DFT results

Formula  Space group  System  Theory  Remark  Result  expt.
Sn2Pb13Ta2Se3  P-6m2  -  DFT (r2SCAN)  -  net magnetization 0.0 μB per atom  -
samarium(II) telluride  Fm-3m  -  DFT (PBE)  4f moments left out  net magnetization 0.0 μB per atom  -
VKCl3  Pnma  -  r2SCAN+U  -  calculated minimum direct band gap 3.39 eV  -
Fe5Cs2O8  P3m1  -  r2SCAN+rVV10  -  formation enthalpy -1.6 eV/atom  -
MnCo7  R-3m  -  DFT (r2SCAN)  -  formation enthalpy 0.0 eV/atom  -
AuRbS  C2/c  -  r2SCAN+rVV10  -  formation enthalpy -0.8 eV/atom  -
Li3Ga3Te2O12  P2  -  DFT (r2SCAN)  -  mean atomic volume 11 Å³/atom  -
SnP2Se6  P-31c  -  DD-RSH-CAM with spin-orbit coupling  -  calculated band gap 1.3 eV  -
NdTiN2  R-3m  -  DFT (PBE)  4f moments left out  net magnetization 0.0 μB per atom  -
SnTh2N2Br  P4/nmm  -  DFT (r2SCAN)  -  mean atomic volume 23 Å³/atom  -
NaBeF3  Pm-3m  -  DFT (r2SCAN)  -  ρ 3.41 g/cm3; energy relative to the most stable decomposition products 172 meV atom⁻¹; atomisation energy per atom 4.66 eV/atom  -
Bi4CdSrBa4  I222  -  DFT (PBEsol)  -  net magnetization 0.0 μB per atom  -
AlAu2Lu2  P4/mbm  -  DFT (r2SCAN)  -  ρ 12.03 g/cm3; energy relative to the most stable decomposition products 91 meV atom⁻¹; atomisation energy per atom 4.61 eV/atom; DOS at the Fermi level 0.48 per eV per atom  -
Ac2AgRbSe4  R-3m  -  r2SCAN+rVV10  -  formation enthalpy -1.8 eV/atom  -
double perovskite barium ytterbium niobate  -  -  DFT (r2SCAN)  -  mean atomic volume 15 Å³/atom  -
Al3Zr2C4  P3m1  -  DFT (r2SCAN)  -  modulus of rigidity 152 GPa; tensile modulus 364 GPa  Al3Zr2C4 (P63mc): shear modulus 152 GPa (ceramic), Young's modulus 362 GPa (ceramic)
WSrKCsO5  P4/nmm  -  DFT (r2SCAN)  -  mean atomic volume 17 Å³/atom  -
V3K2O5  Cm  -  r2SCAN+U  -  calculated band gap 0.0 eV  -
forsterite (dimagnesium silicate)  Pnma  -  G₀W₀@r2SCAN  -  smallest direct energy gap from single-shot GW with r²SCAN orbitals and eigenvalues 8.39 eV; difference between the direct and fundamental band gaps (G0W0 from r2SCAN) 0.00 eV  optical gap 7.5 eV (forsterite, single crystal, onset of absorption, possibly excitonic, band gap may be higher, optical transmission)
cesium hexabromobismuthate(III)  R-3c  -  DFT (PBE)  -  formation enthalpy -1.5 eV/atom  -
RbSc(CO3)2  R-3m  -  r2SCAN+rVV10  -  bulk modulus K 57 GPa  -
Au2Er7Po2  Imm2  -  DFT (r2SCAN)  -  formation enthalpy -0.8 eV/atom  -
NaCd2  Fd-3m  -  DFT-LDA  -  calculated band gap 0.0 eV  -
BeGeF4  P2_1/m  -  HSE06+D3  -  net magnetization 0.0 μB per atom  -
InNa5Se4  I222  -  r2SCAN+rVV10  -  mean atomic volume 27 Å³/atom  -
AgScSe2  P63mc  -  r2SCAN+rVV10  -  mean atomic volume 23 Å³/atom  -
BeSrSiO4  I-4  -  hybrid DFT (HSE06)  -  calculated minimum direct band gap 6.87 eV  -
Si3AsP2  P-62m  -  hybrid DFT (HSE06)  -  calculated band gap 1.5 eV  -
PdHfSi  Pnma  -  DFT (r2SCAN)  -  net magnetization 0.0 μB per atom  -
MnCl2  P42/mnm  transition: Néel  r2SCAN+U fit to orders, mean field  -  MFA antiferromagnetic transition temperature T_N by energy-mapping analysis 122 K  -
gallium orthovanadate  I-4  -  DFT (PBE)  -  formation enthalpy -2.1 eV/atom  -
Pd2BiTlO6  Cccm  -  r2SCAN+rVV10  -  bulk modulus K 171 GPa  -